Computed values

compound  theory  remark  result
a-Ge–Sb–Se (31 at.% Ge, 37 at.% Sb and 32 at.% Se)  r2SCAN with HSE06's shift  a learned potential made the glass; this method failed a lab check: Tauc gap, between like materials  computed Tauc bandgap E_g 0.384 eV
amorphous As47Ge22Se31  r2SCAN with HSE06's shift  a learned potential made the glass; this method failed a lab check: Tauc gap, between like materials  computed Tauc bandgap E_g 0.951 eV
a-Ta0.54Nb0.21Zr0.15Hf0.1Ox  r2SCAN with HSE06's shift  a learned potential made the glass  computed Tauc bandgap E_g 4.51 eV; n(633 nm) 2.128
a-Zr-Hf-O-N (cation ratio Zr:Hf = 62:38, N/(N+O) = 0.2)  r2SCAN with HSE06's shift  a learned potential made the glass  computed Tauc bandgap E_g 3.63 eV; n(633 nm) 2.336
a-Zr0.51La0.26Ti0.12Si0.11Ox  r2SCAN with HSE06's shift  a learned potential made the glass  computed Tauc bandgap E_g 4.66 eV; n(633 nm) 2.081
a-Si0.5Y0.24B0.18Al0.08Ox  r2SCAN with HSE06's shift  a learned potential made the glass  computed Tauc bandgap E_g 6.77 eV; n(633 nm) 1.635
a-Al0.7Ca0.3Ox  r2SCAN with HSE06's shift  a learned potential made the glass  computed Tauc bandgap E_g 5.41 eV; n(633 nm) 1.690
amorphous La38Ti31Hf17Si14 oxide  r2SCAN with HSE06's shift  a learned potential made the glass  computed Tauc bandgap E_g 4.54 eV; n(633 nm) 2.058
a-Hf-Al-O-N (cation ratio Hf:Al = 71:29, N/(N+O) = 0.3)  r2SCAN with HSE06's shift  a learned potential made the glass  computed Tauc bandgap E_g 3.84 eV; n(633 nm) 2.221
amorphous Ge13Sn13Si11Te63  r2SCAN with HSE06's shift  a learned potential made the glass; this method failed a lab check: Tauc gap, between like materials  computed Tauc bandgap E_g 0.426 eV
amorphous Hf89Al11 oxide  r2SCAN with HSE06's shift  a learned potential made the glass  computed Tauc bandgap E_g 5.47 eV; n(633 nm) 2.049
amorphous zirconium titanium oxide (Ti/(Zr+Ti) = 0.12)  r2SCAN with HSE06's shift  a learned potential made the glass  computed Tauc bandgap E_g 4.46 eV; n(633 nm) 2.218
a-Zr-Hf-O-N (cation ratio Zr:Hf = 91:9, N/(N+O) = 0.35)  r2SCAN with HSE06's shift  a learned potential made the glass  computed Tauc bandgap E_g 3.31 eV; n(633 nm) 2.477
amorphous antimony-selenium-sulfur (50 at.% Sb, 25 at.% Se and 25 at.% S)  r2SCAN with HSE06's shift  a learned potential made the glass; this method failed a lab check: Tauc gap, between like materials  computed Tauc bandgap E_g 0.982 eV
amorphous Hf58Al42 oxide  r2SCAN with HSE06's shift  a learned potential made the glass  computed Tauc bandgap E_g 5.73 eV; n(633 nm) 1.969
a-Ge–Si–S (26 at.% Ge, 35 at.% Si and 39 at.% S)  r2SCAN with HSE06's shift  a learned potential made the glass; this method failed a lab check: Tauc gap, between like materials  computed Tauc bandgap E_g 1.24 eV
a-Si-Y-Al-O-N (cation ratio Si:Y:Al = 55:28:17, N/(N+O) = 0.32)  r2SCAN with HSE06's shift  a learned potential made the glass  computed Tauc bandgap E_g 4.92 eV; n(633 nm) 1.846
a-Si-Al-O-N (cation ratio Si:Al = 70:30, N/(N+O) = 0.45)  r2SCAN with HSE06's shift  a learned potential made the glass  computed Tauc bandgap E_g 5.32 eV; n(633 nm) 1.783
a-Si0.49Al0.29B0.22Ox  r2SCAN with HSE06's shift  a learned potential made the glass  computed Tauc bandgap E_g 6.95 eV; n(633 nm) 1.486
a-Al0.31Ta0.26Hf0.23La0.2Ox  r2SCAN with HSE06's shift  a learned potential made the glass  computed Tauc bandgap E_g 5.09 eV; n(633 nm) 1.973
amorphous hafnium titanium oxide (Ti/(Hf+Ti) = 0.44)  r2SCAN with HSE06's shift  a learned potential made the glass  computed Tauc bandgap E_g 4.16 eV; n(633 nm) 2.214
a-Ta0.33Hf0.31La0.3Al0.06Ox  r2SCAN with HSE06's shift  a learned potential made the glass  computed Tauc bandgap E_g 5.12 eV; n(633 nm) 2.059
amorphous Hf43Zr33Al24 oxide  r2SCAN with HSE06's shift  a learned potential made the glass  computed Tauc bandgap E_g 5.44 eV; n(633 nm) 2.051
a-Hf-Zr-O (cation ratio Hf:Zr = 56:44)  r2SCAN with HSE06's shift  a learned potential made the glass  computed Tauc bandgap E_g 5.23 eV; n(633 nm) 2.142
a-Ta0.58Ba0.34Al0.08Ox  r2SCAN with HSE06's shift  a learned potential made the glass  computed Tauc bandgap E_g 5.12 eV; n(633 nm) 1.920
amorphous Zr67Si24La9 oxide  r2SCAN with HSE06's shift  a learned potential made the glass  computed Tauc bandgap E_g 5.32 eV; n(633 nm) 2.020
a-Ge–As–Te–Se (39 at.% Ge, 23 at.% As, 7 at.% Te and 31 at.% Se)  r2SCAN with HSE06's shift  a learned potential made the glass; this method failed a lab check: Tauc gap, between like materials  computed Tauc bandgap E_g 0.717 eV
a-Al0.49La0.36Ta0.15Ox  r2SCAN with HSE06's shift  a learned potential made the glass  computed Tauc bandgap E_g 5.33 eV; n(633 nm) 1.914
a-Al-Si-Zr-O-N (cation ratio Al:Si:Zr = 56:29:15, N/(N+O) = 0.33)  r2SCAN with HSE06's shift  a learned potential made the glass  computed Tauc bandgap E_g 3.96 eV; n(633 nm) 1.887
amorphous Si11Te57S32  r2SCAN with HSE06's shift  a learned potential made the glass; this method failed a lab check: Tauc gap, between like materials  computed Tauc bandgap E_g 0.698 eV
a-Ge–Te–Se (50 at.% Ge, 36 at.% Te and 14 at.% Se)  r2SCAN with HSE06's shift  a learned potential made the glass; this method failed a lab check: Tauc gap, between like materials  computed Tauc bandgap E_g 0.415 eV
a-Ti0.29Bi0.21Pb0.19Te0.31Ox  r2SCAN with HSE06's shift  a learned potential made the glass  computed Tauc bandgap E_g 3.50 eV; n(633 nm) 2.314